Calculated properties

SOGGA run on VTi3C3N [R3m] finished: electronic density of states near the Fermi level (within about 0.4 eV) = 0.340 states/eV per atom
r²SCAN run on AgRh2Sc3 [P4/mmm, #123], neutral V_{Sc} defect (13-fold site), 24 atoms/cell finished: electronic density of states near the Fermi level (within about 0.4 eV) = 0.544 states/eV per atom
optPBE-vdW run on TaHfSe2Te2 [P-1, #2] finished: electronic density of states near the Fermi level (within about 0.4 eV) = 0.483 states/eV per atom
LDA run on MgY3C [Pm-3m], neutral Mg vacancy, 40-atom cell finished: electronic density of states near the Fermi level (within about 0.4 eV) = 0.976 states/eV per atom